Computed values

According to HSE06, Zr6N5 [#12] has a computed VBM–CBM gap of 0.0 eV. According to DD-PBE0, WCaSrO5 [#1] has a computed VBM–CBM gap of 6.1 eV. At the DD-PBE0 level, WTeO6 [#148] shows a computed VBM–CBM gap of 3.4 eV. According to HSEsol, a (1 0 0)-oriented surface of MoCa2O5 [#5] (8.6 Å slab) has a computed VBM–CBM gap of 4.3 eV. At the HSE06 level, InTi3 [#225] shows a computed VBM–CBM gap of 0.0 eV. At the PBEsol level, a (1 1 0)-oriented surface of Mn2TaTi3 [#123] (8.4 Å slab) shows a computed VBM–CBM gap of 0.0 eV. At the PBEsol level, Sc2Te3 [#148] (remark: doubtful: the gap is so narrow that the bands may be crossed or inverted) shows a computed VBM–CBM gap of 0.0 eV. At the PBEsol level, a (1 0 0)-oriented surface of IrTi2Ge2 [#128] (6.4 Å slab) shows a computed VBM–CBM gap of 0.0 eV.